Calculated properties

1. Ir(111), with a quarter layer of O in fcc hollows (2×2), surface Ir atom (bonded to H, O and 9 Ir; 1.2 Å below the adsorbate-free surface's top heavy atom; one of 2 alike) beside reacted SiH2(NMe2)2 (split into C4H12N2Si (on Ir and O), H (on O) and H (on Ir)), coverage 0.98 per nm²: PBEsol ΔSCF on r2SCAN+rVV10 geometries (remark: its lab check passed, but had no case like this; other products may be lower) Ir 4f7/2 core-level binding energy (CLBE, Fermi-level reference, aligned to one measured peak) 60.67 eV, iridium 4f7/2 core-electron binding energy shift (ΔCEBE) from the same level in the substrate -0.14 eV